DFT results

As1 O4 Ru1 (space group I4_1md), neutral ruthenium vacancy, 24-site supercell, all Δμ = 0 relative to the elemental phases by WC (remark: doubtful: it includes the strain energy of another functional's geometry) → E_form 3.09 eV
At4 Hf1 (space group P-1), bismuth-on-hafnium substitution, site fraction 1/6 by rVV10 → substitution energy 2.29 eV
Ge1 Ir1 Ti1 (space group P-6m2) by HSEsol → density of states N(E) averaged over approximately EF ± 0.2 eV 0.515 states/eV per atom, avg. Fermi velocity vF 5.451 10⁵ m/s
La4SbP2Se (space group P2/m), neutral P-on-Sb antisite, 32-atom cell, from the pure elements by r²SCAN → E_form -0.70 eV
Al3 In1 N7 Sc3 (space group Cm), lead-on-scandium substitution (site 3 of 3), site fraction 1/9 by HISS → net spin magnetic moment per cell 1 μ_B, largest on-site spin moment 0.215 μ_B
Ag1 Ba2 In2 (space group C2/m) by PBEsol → V/N 31.1 A^3/atom
CdGa4Bi4S (space group R3m), (010) surface, 4.4 Å film by r²SCAN → electron affinity χ 3.62 eV
SrZnGa (space group Imm2), (100) surface, 6.9 Å film by r²SCAN → mean nearest-neighbour (NN) spacing 2.876 angstrom, slab thickness between the outermost nuclei 5.149 angstrom, minimum distance between any two atoms 2.610 angstrom